First-principles data

G0W0@PBEsol run on MnCo3 [Cmcm], start: PBEsol finished: PBEsol+G0W0 quasiparticle lifetime of electrons 2 eV above the Fermi level = 3.2 fs, hot-electron inelastic scattering length at 2 eV by G0W0 starting from PBEsol = 1.1 nm, τh at 2 eV (G₀W₀, PBEsol starting point) = 2.9 fs, hole inelastic mean free path at 2 eV (G0W0 on top of PBEsol) = 0.4 nm, hot-electron inelastic scattering length at 5 eV by G0W0 starting from PBEsol = 1.0 nm, majority/minority spin ratio of the hot-electron mean free path at 2 eV from one-shot GW on top of PBEsol = 26.7
DFT-r2SCAN run on In2Ti2O7 [Fd-3m], (211) surface finished: surface energy γ = 1.01 J/m^2
DFT-r2SCAN run on Cd5 Nb3 Ti2 [Amm2] finished: largest local moment = 0.66 μB, magnetization = 0.00 T, magnitude of the spin polarization at the Fermi level = 0.00 %, energy of the lowest non-ferromagnetic order relative to the ferromagnetic state = -12 meV per magnetic atom
r2SCAN+rVV10 run on PbTe [P63/mmc] finished: G = 24 GPa, Young's modulus of elasticity = 60 GPa; vs experiment: PbTe (cubic, Fm-3m): shear modulus 22 GPa (polycrystal, 293 K), Young's modulus 56 GPa (polycrystal, 293 K)
r2SCAN+U run on BiMnTiO5 [Pbam], temperature: 300 finished: four-phonon scattering fraction for heat-carrying modes at 300 K from the Boltzmann transport equation with r2SCAN+U = 14.1 %, Λ50 (r2SCAN+U phonon BTE, 300 K) = 12.4 nm
Boltzmann equation in r2SCAN+rVV10 run on P6 Se1 Si3 W2 [P3m1], temperature: 300 finished: average lattice thermal conductivity at 300 K from the Boltzmann transport equation with r2SCAN = 53.47 W/(m·K), mean relative phonon linewidth at 300 K (dispersion-corrected r2SCAN) = 0.3 %, fractional contribution of intermode tunnelling to κph at T = 300 K from the phonon Boltzmann equation in r2SCAN = 0.00 %
DFT-r2SCAN run on Ir2 K1 O4 [P21/m] finished: E_f = -1.03 eV atom⁻¹
r2SCAN+rVV10 run on Sc5 Si1 Te5 [C2/m] finished: net magnetic moment μ = 0.00 μB per atom
Boltzmann equation in r2SCAN+U run on F3 Mo1 [P6322], temperature: 300 (remark: without scattering by spins) finished: directionally averaged κL at 300 K (BTE, r2SCAN+U) = 7.75 W/(m·K), r2SCAN+U phonon thermal conductivity at 300 K in the direction of poorest heat conduction = 5.72 W/(m·K), κ_lat anisotropy (most conductive over least conductive direction) at T = 300 K calculated with r2SCAN+U = 2.1
DFT-r2SCAN run on Gd2SbO2 [Cmce] finished: net magnetic moment μ = 0.00 μB per atom
r2SCAN+U run on BaCu3Sn4O12 [Im-3] finished: G = 97 GPa, Young's modulus of elasticity = 251 GPa
r2SCAN, harmonic run on KNa2P9 [P1], element: P finished: lowest zone-centre optical mode frequency calculated with r2SCAN (negative if imaginary) = 29 cm-1, highest zone-centre mode frequency from r²SCAN, neglecting LO–TO splitting = 474 cm-1, r2SCAN frequency of the softest cell-doubling mode (imaginary shown as negative) = 11 cm-1, most negative vibrational frequency with the r2SCAN meta-GGA (0 if all frequencies are real) = 0 cm-1, maximum phonon frequency (r2SCAN) = 475 cm-1, average phonon frequency (r2SCAN) = 236 cm-1
Boltzmann equation in PET-MAD, on a structure that the potential relaxed and DFT didn't run on Co2 Cu1 Hf3 Sb1 Sn2 [Imm2], temperature: 300 finished: relative weight of the Wigner coherence term in κ_lat at 300 K (BTE with an ML interatomic potential) = 1.75 %, fractional four-phonon scattering rate Γ4/Γ_tot of heat-carrying phonons at 300 K from the Boltzmann transport equation (BTE) using an ML interatomic potential = 3.4 %, thermal-conductivity-weighted median phonon mean free path at 300 K from the BTE with a machine-learning interatomic potential = 68.7 nm, lattice contribution to the a-axis thermal conductivity at 300 K (MLFF + BTE) = 10.24 W/(m·K), phononic thermal conductivity κph parallel to the crystallographic b axis at 300 K from the BTE with a machine learning potential (MLP) = 8.80 W/(m·K), phonon thermal conductivity along the c axis at 300 K from the BTE with an ML potential = 10.56 W/(m·K)
DFT-r2SCAN run on Bi1 Nb1 O4 [C2/c] finished: net magnetic moment μ = 0.00 μB per atom
a calculation of effective masses (r2SCAN on HSE06's structure, without spin-orbit coupling) run on Bi2 O3 [Pccn] finished: DOS effective mass of electrons mde = 0.53 m_0, density of states effective mass of holes mdh = 1.34 m_0, ⟨mh*⟩ = 1.23 m_0, minimum CB to CB+1 separation ΔE_min around the CBM = 0.53 eV, effective electron mass mn* in the direction of lowest mass = 0.40 m_0, heaviest principal electron mass = 0.80 m_0
perturbation theory (r2SCAN) run on Ag1 Cu2 P7 Sn1 [P21/m], temperature: 600, bands: hse06, carriers: electrons, doping: 19 finished: ion-clamped dielectric constant passed to AMSET = 16.7